Calculated properties

crystal, symmetry, method, volume [A^3/atom]
MoOSe, P213, GGA-PBE, 15.0